Computed values

Task: estimate the HSEsol result for LiCa2NSe [#123].
Answer: calculated minimum vertical band gap 1.808 eV